{"formula": "reaction Si2H6* → SiH3SiH2* + H* on Si-terminated MnP-type RhSi(011) (axes b < a < c) precovered with 4.4 CH2CHCH2 per nm²", "case": "in-plane cell area 1.58 nm²", "xc": "harmonic transition-state theory on optB88-vdW//rev-vdW-DF2", "remark": "the same calculation in rev-vdW-DF2 missed its lab check on clean surfaces' barriers; the layer rearranges into a higher form than its reference, and a lower one may exist; the barrier may be too high, as the path starts above the reactants' lowest state; the saddle is mainly another motion than the bond's breaking", "log10 of the backward rate constant in s⁻¹ (300 °C, per site at unit coverages)": -2.6}
{"formula": "hydroxylated α-cristobalite SiO2(101) (single silanols, 4.9 OH/nm²)", "case": "band of the bend of OH bonded to Si (mixed with the Si-O stretch of OH bonded to Si; motion of the slab's own bonds; 3 modes per cell) at the reacting site before the step O-HfBr3* + H2O → O-HfBr2(OH)* + HBr (earlier: HfBr4 binds at O-H and loses Br as HBr), in-plane cell area of 1.6 nm²", "xc": "PBEsol", "remark": "not checked against measurements; less sure, as it couples to atoms that were held; rough, from few k-points", "infrared intensity (per cell, summed over both in-plane directions) [km/mol]": 600}
{"formula": "surface reaction CH3CH(CH3)NCH_ads → CH3C(CH3)NCH_ads + H_ads on NiSi(010) terminated by both Ni and Si atoms (axis convention b < a < c)", "xc": "harmonic transition-state theory on RPBE//rev-vdW-DF2", "log10 of the forward rate constant in s⁻¹ (200 °C)": 5.2, "log10 of the forward rate constant in s⁻¹ (300 °C)": 6.4, "log10 of the forward rate constant in s⁻¹ (400 °C)": 7.3, "log10 of the backward rate constant in s⁻¹ (300 °C, per site at unit coverages)": 10.7}
{"formula": "Fe(CO)4(PF3) → Fe(CO)4 + PF3 (gas phase)", "xc": "PBE0-D3(BJ)//ωB97X-D3(BJ)", "remark": "not checked against measurements; the double hybrid and the other functionals disagree; a ground state's spin is unsure", "bond dissociation energy at 0 K [eV]": 1.55}
{"formula": "the reaction cyclo[CCHCHCH(O)CHCH]* → cyclo[CCCHCH(O)CHCH]* + H* on Ir(100)", "xc": "RPBE//rev-vdW-DF2", "remark": "not checked against measurements", "reaction energy (each species adsorbed separately) [eV]": -0.07}
{"formula": "otherwise H-covered 4H-SiC(0001)", "case": "reaction GeH4(g) → GeH3* + H* (dissociative adsorption) at two neighbouring top atoms (bare Si and bare Si), A = 0.98 nm² per surface cell", "xc": "r²SCAN+rVV10", "remark": "not checked against measurements; its electronic state is in doubt", "reaction energy (from the separated reactants to the product, at the best site found) [eV]": -3.17}
{"formula": "Si0.75Ge0.25(001)/SiO2 heterostructure with the Si0.75Ge0.25 epitaxially strained to Si", "case": "Ge atom (bonded to 3 Si at 2.41 to 2.53 Å and 1 Ge at 2.43 Å; 3.6 Å from the defect's centre; 6.5 Å into the Si0.75Ge0.25 from the other interface) at a Si vacancy (charge 0; 8.9 Å into the Si0.75Ge0.25 from the interface) in a stack", "xc": "HSE06 ΔSCF", "remark": "atoms' shifts narrowly missed their lab check; one small model of the interface; the alloy is an ordered stand-in", "core-level Ge 2p binding-energy shift (relative to the same atom without the defect) [eV]": 0.03}
{"formula": "argon at the Σ5 (210)[001] symmetric tilt grain boundary in bcc molybdenum", "case": "areal solute density 1/0.89 nm⁻²", "xc": "RPBE", "remark": "the same calculation in r2SCAN missed its lab check", "segregation energy from a substitutional site in bulk Mo (negative if bound) (most stable site) [eV]": -1.88}
{"formula": "sapphire (aluminum(III) oxide)", "case": "Ag atom occupying an Al lattice site, charge -1, spin 1/2, about C1 symmetry, nucleus: O with 3 Al at 1.79 to 1.92 Å and 1 Ag at 2.31 Å, 2.31 Å from the atom with the most spin", "xc": "HSE06", "net p spin on the atom (in its PAW sphere) [electrons]": 0.015}
{"formula": "gaseous AsOBr3", "case": "name: tribromooxoarsenic", "xc": "G0W0@ωB97X-D3(BJ)//ωB97X-D3(BJ)", "binding energy of occupied level 7 (counted from the highest, with levels of like energy grouped) [eV]": 14.9, "binding energy of occupied level 8 (counted from the highest, with levels of like energy grouped) [eV]": 19.4}
{"formula": "ordered Hf0.5Zr0.5O2", "sg": "Pc", "case": "N atom occupying an O lattice site, on the O sublattice with 2 Hf and 2 Zr neighbours, average bond length 2.19 Å, total magnetization 1 μB for q = 0 and 0 μB for q = -1, in a metastable structure at q = 0", "xc": "HISS", "remark": "one charge is never the lowest (negative U); the host also self-traps holes; such values missed their lab check", "emission width at 0 K (hole capture at charge -1) [eV]": 0.53}
{"formula": "clean InP(110) slab", "case": "intact adsorbed RuO4, at a coverage of 0.68/nm²", "xc": "r²SCAN on r²SCAN+rVV10 geometries", "remark": "partly dissociated, with a bond stretched by over 18%; at best metastable, as a reacted form is lower", "shift of the vacuum level by the adsorbate (relative to the adsorbate-free surface) [eV]": 0.41}
{"formula": "Al(N(CH3)2)2(dmap) adsorbed on Al-terminated NiAl(100)", "case": "dmap: 1-dimethylamino-2-propoxide", "xc": "detailed balance with unit sticking on r²SCAN+rVV10//rev-vdW-DF2", "remark": "the same calculation in rev-vdW-DF2 missed its lab check on binding energies", "log10 of the desorption rate constant in s⁻¹ (200 °C)": -16.4, "log10 of the desorption rate constant in s⁻¹ (300 °C)": -10.0, "log10 of the desorption rate constant in s⁻¹ (400 °C)": -5.5}
{"formula": "additional F atom in a-Ru72B28", "case": "single cell, most stable site, neighbours Ru 2.16, 2.23, 2.31, 2.37, 2.58 Å", "xc": "r²SCAN", "remark": "a most stable site has a host atom moved to another place, and a lower one may have been missed; a learned potential made the glass", "vibrational frequency of F in the fixed host (lowest of three modes) [cm⁻¹]": 213, "vibrational frequency of F in the fixed host (middle of three modes) [cm⁻¹]": 236, "vibrational frequency of F in the fixed host (highest of three modes) [cm⁻¹]": 302}
{"formula": "amorphous In-Zn oxide (In:Zn = 5:1)", "case": "O atom (neighbours In at 2.04 Å (which has 5 O), In at 2.08 Å (5 O), In at 2.20 Å (6 O)), defect-free, quenched sample 5, 1 eV broadening, energy scale calibrated to ZnO's measured peak", "xc": "LAK with a full core hole on r²SCAN geometries", "remark": "such values missed their lab check; a learned potential made the glass", "onset of the O K-edge absorption (where the cross-section reaches 0.25 Mb) [eV]": 530.99, "centroid of the O K-edge absorption (over 528 to 548 eV) [eV]": 538.34, "peak energy of the O K-edge absorption (1st of 5 peaks) [eV]": 533.1, "peak energy of the O K-edge absorption (2nd of 5 peaks) [eV]": 537.1, "peak energy of the O K-edge absorption (3rd of 5 peaks) [eV]": 539.2, "peak energy of the O K-edge absorption (4th of 5 peaks) [eV]": 543.8}
{"formula": "clean AlN(11-20)", "case": "neutral Zn atom on Al's site, 1.07 nm² cell", "xc": "r²SCAN+rVV10", "remark": "its k-points omit Γ, so the gap may be too wide", "highest occupied level of the slab (with Zn in the third atomic layer, relative to vacuum) [eV]": -6.09, "lowest unoccupied level of the slab (with Zn in the third atomic layer, relative to vacuum) [eV]": -5.78, "highest occupied level of the slab (with Zn in the fourth atomic layer, relative to vacuum) [eV]": -5.79, "lowest unoccupied level of the slab (with Zn in the fourth atomic layer, relative to vacuum) [eV]": -5.51}
{"formula": "amorphous In-Ga oxide (In:Ga = 3:1)", "case": "O atom (bonded to 4 In; 3.24 Å from the defect) at an O vacancy holding one H (charge -1; as H on metal; the missing O was bonded to 4 In; nearest metals In at 2.0 Å, In at 2.3 Å, In at 2.3 Å, In at 2.3 Å and In at 3.6 Å)", "xc": "r²SCAN", "remark": "such values missed their lab check; a learned potential made the glass; it may ionize in a larger cell; metals trap two of the electrons, and in HSE06 such forms are almost never as stable as charge +1", "quadrupole coupling C_Q of ¹⁷O [MHz]": -2.24, "field-gradient asymmetry η": 0.81}
{"formula": "(-111)-oriented monoclinic HfO2 with a bare surface", "case": "band of the Hf-N stretch of N bonded to two C and Hf (mixed with the torsion of CH3 bonded to N; one mode per cell) at the reacting site after the step SiMe2(NMe2)2 → SiMe2(NMe2)* + NMe2*, in-plane cell area of 1.3 nm²", "xc": "r²SCAN+rVV10", "remark": "such values missed their lab check in r2SCAN+rVV10; the product may have lower forms; less sure, as it couples to atoms that were held", "harmonic wavenumber [cm-1]": 313, "harmonic wavenumber with D in place of H [cm-1]": 280}
{"formula": "GaN(10-10) surface with one NH2 bonded to each topmost Ga atom and one H to each topmost N atom", "case": "reaction N-GaMe2* + NH3 + NH3 → N-GaMe(NH2)* + CH4 + NH3 (co-reactant's ligand exchange; following N-H* + GaMe3 → N-GaMe2* + CH4; the grafted Ga is bonded to one N and one NH2 of the surface), in-plane supercell area of 0.99 nm²", "xc": "HSE06-D3(BJ)//r²SCAN+rVV10", "remark": "not checked against measurements", "co-adsorption energy of both molecules before reaction (negative if bound) [eV]": -0.95, "reaction energy (from the separated reactants to the separated products) [eV]": 0.00, "reaction energy (from the separated reactants to the separated products, at the best site found) [eV]": -0.74, "reaction energy (from the separated reactants to the adsorbed products, before desorption) [eV]": -0.72, "desorption energy of both gaseous products [eV]": 0.72}
{"formula": "O-site F dopant in amorphous InGaZnO (In/Ga/Zn = 2/3/1)", "case": "site-averaged", "xc": "HISS", "remark": "a learned potential made the glass; not checked against measurements; a lower hop is often missed; one hop doesn't show how mobile it is", "lowest single-hop barrier (charge +1, F moves to another place) [eV]": 1.66}
{"formula": "Ge(111):H, one H on each top Ge atom, after substituting Cl for 4.8 H per nm²", "case": "removal of one surface atom as GeCl4(g), surface area of 1.25 nm² per cell", "xc": "HSE06//r²SCAN+rVV10", "remark": "not checked against measurements; an upper bound", "removal energy (at the easiest site found, with any ligands taken from the surface) [eV]": 4.93}
{"formula": "the reactant complex of the gas-phase protolysis RhCl(CO)2 + CH3CH2OH → Rh(CH3CH2O)(CO)2 + HCl", "case": "singlet", "xc": "ωB97X-D3(BJ)", "H-Cl distance (bond that the reaction forms) [Å]": 2.32, "H-Cl Mayer bond order (bond that the reaction forms)": 0.09}
{"formula": "perovskite SrTiO3 with 2 Sr replaced by Pb in a supercell of 8 formula units", "case": "single quasirandom supercell, fully relaxed at zero pressure, Pm phase, pseudocubic lattice parameters a ≤ b ≤ c", "xc": "r²SCAN+rVV10", "remark": "not checked against measurements; omits the quantum motion that keeps real SrTiO3 non-polar; includes local shifts around the defects", "mean polar displacement of Ti along a [Å]": 0.000, "mean polar displacement of Ti along b [Å]": 0.061, "mean polar displacement of Ti along c [Å]": 0.108}
{"formula": "second saddle point for aqueous scission of the Si-N bond in Si(NH2)(OH)2-NHSiH3 by HF in the presence of H3PO4 (silicon nitride cluster model)", "case": "3 further explicit waters, etchant at 1 mol/L, its parts already together, associative path; at this point: H transfer", "xc": "ωB97M-V/SMD//B3LYP-D4", "Si-N Wiberg bond order (bond to the leaving group)": 0.61, "intrinsic atomic orbital charge on the central Si [e]": 1.83, "intrinsic atomic orbital charge on the leaving N [e]": -1.08}
{"formula": "isolated Bi adatom at the A-type step (square microfacet) of Al(111)", "xc": "transition-state theory on RPBE with r²SCAN+rVV10's prefactor", "remark": "the same calculation in r2SCAN+rVV10 missed its lab check on barriers", "rate per path of hopping along the step's foot (25 °C) [s⁻¹]": 4.7e+06, "rate per path of hopping along the step's foot (100 °C) [s⁻¹]": 6e+07, "rate per path of hopping along the step's foot (250 °C) [s⁻¹]": 1.1e+09, "rate per path of hopping along the step's foot (400 °C) [s⁻¹]": 5.4e+09}
{"formula": "α-AlF3(01-12), five-coordinated site", "case": "ligand transfer F* + Al(C2H5)3 → C2H5* + AlF(C2H5)2, which hands C2H5 to a top Al atom (originally bonded to 5 F), surface area of 1.92 nm² per cell", "xc": "RPBE//r²SCAN+rVV10", "remark": "not checked against measurements; the product has a lower form", "reaction energy (from the most strongly bound state found to the separated products) [eV]": 1.94}
{"formula": "ZrSiO4", "sg": "I41/amd", "case": "La on Zr's site next to interstitial H, charge +1, spin 1/2, about C1 symmetry, nucleus: Si with 4 O at 1.61 to 1.67 Å, 2.99 Å from the atom with the most spin", "xc": "DD-PBE0 on HSE06 geometries", "remark": "this charge is never the stable one; the isotropic part lacks core polarization", "isotropic ²⁹Si hyperfine coupling a [MHz]": 14.6, "axial ²⁹Si hyperfine coupling b (A∥ = a + 2b) [MHz]": -0.61}
{"formula": "oxygen vacancy (V_O) in amorphous indium gallium zinc oxide with In:Ga:Zn = 1:3:6", "case": "12-site average, 1 Ga + 3 Zn around O", "xc": "HSE06", "remark": "a learned potential made the glass; not checked against measurements; the RPA puts such levels lower in energy; some of its traps are shallow in r2SCAN, and may ionise in a larger cell", "transition level below conduction band (+2/0) [eV]": -0.03, "transition level below conduction band (+2/0, after any downhill hop at each charge) [eV]": -0.09}
{"formula": "ZrO2:Tm (Pca2₁, 6.25% cation-site substitution, 1.56% of O sites vacant for charge balance)", "case": "relaxed lattice parameters and positions (zero stress), one Zr30Tm2O63 SQS, no configurational averaging", "xc": "PBEsol", "remark": "not checked against measurements", "mean optical permittivity": 5.42}
{"formula": "amorphous In-Ga-Zn oxide (In:Ga:Zn = 3:2:1)", "case": "Ga atom (neighbours O at 1.91, 1.91, 1.92, 1.95 and 2.01 Å; nearest metal In at 3.08 Å), defect-free, quenched sample 5", "xc": "LAK ΔSCF on r²SCAN geometries", "remark": "not checked against measurements; a learned potential made the glass", "core-level Ga 2p binding-energy shift (relative to its element's mean in the defect-free film) [eV]": 0.11}
{"formula": "substitutional Se at the N dangling-bond site (two Si neighbours) close to the Si3N4/GaN polar-face interfaces", "case": "2.5 Å deep in a-Si3N4 on N-face GaN (000-1), interface 2", "xc": "HSE06", "remark": "one site in one model; not checked against measurements", "passivation reaction energy (negative if exothermic) exchanging atoms with trigonal Se and N2 molecules (Fermi level at mid-gap of GaN) [eV]": -0.87}
{"formula": "wurtzite beryllium monoxide", "sg": "P63mc", "case": "N interstitial, q = -1, defect density 1×10²⁰ cm⁻³, without phonon-carrier scattering, orientational average", "xc": "HSE06 (partly with r²SCAN force constants) + T-matrix and Boltzmann transport", "remark": "the same calculation in r2SCAN missed its lab check on dopants that give free carriers; the defect's scattering is probably a little low", "reduction of the lattice thermal conductivity at 300 K [%]": 57, "added thermal resistivity at 300 K [m K/kW]": 3.5}